HSE predicts that the barium yttrium oxide Ba2Y2O5 (C2/m, monoclinic) has a minimum atomic pair distance r_min of 2.209 angstrom.
DFT-LDA gives the (010) surface of Ga3Al2P5 (Imm2) (9.6 Å film) (remark: doubtful: it includes the strain energy of another functional's geometry) a surface energy of 1.01 J m-2.
r2SCAN+SOC gives the (10-10) face of intermetallic Y2Pt4InAl (P-3m1, trigonal) (7.7 Å thick layer) (remark: doubtful) a density of electronic states g(E) within roughly 0.2 eV on either side of the Fermi level of 0.462 states/eV per atom.
HSE gives the point defect Cu(Mg) (site 2 of 2) in TiMgSiO5 (P1, triclinic) (on 1 of 4 sublattice sites) a computed ε(lowest unoccupied) − ε(highest occupied) of 3.885 eV, a total spin moment ms of the cell of 1 μB and a largest local spin magnetic moment μ_spin of 0.757 μB.